crystal, symmetry, system, theory, remark, result
α-Al2O3, R-3c, "La on Al's site next to Mg on Al's site, in its lowest form at each charge", DD-r2SCAN, the supercell may bias an open shell's anisotropy; not checked against measurements, "strain derivative of the formation energy in charge state 0 under tensile biaxial strain in the (001) plane -709 meV/%; lowest slope of formation energy vs. tensile strain among defect orientations, uniaxial stress along [100], charge 0 -301 meV/%; strain derivative of the defect formation energy for uniaxial stress along [100] (tensile strain positive), charge state 0, maximum over defect orientations -217 meV/%"
β-Ga2O3, C2/m, "Ca_Ga-Si_Ga, most stable geometry for each charge state", DD-r2SCAN, the supercell may bias an open shell's anisotropy; not checked against measurements, "∂E^f/∂ε_biax, (001) plane, tensile ε > 0, q = +1, E_F = VBM -183 meV/%; ∂E_form/∂ε for [100] uniaxial loading with free lateral relaxation, tensile strain positive, charge +1, Fermi energy at the VBM -54 meV/%"